Calculated properties

Within r2SCAN with HSE06 band edges, CdZnTe₂(001) contacted by Cr (remark: this method failed a lab check: a barrier's change between two contacts on one III–V crystal; this method failed a lab check: a barrier's change between two nitrides or other such compounds on Si or Ge) is found to have an n-type Schottky barrier height of 0.624 eV and a p-type Schottky barrier height of 0.853 eV. FeAlSi (No. 107) was studied in r²SCAN, where its incompressibility equals 164 GPa. hexagonal MoS₂(0001)/trigonal CaI₂(0001) was studied in r2SCAN+rVV10 with HSE06 band edges, where its VBO (MoS₂ relative to CaI₂) equals 1.02 eV and its CBO (MoS₂ relative to CaI₂) equals -1.82 eV. Within r²SCAN, Ir on InP(110) is found to have an interfacial energy σ of 0.787 J/m2.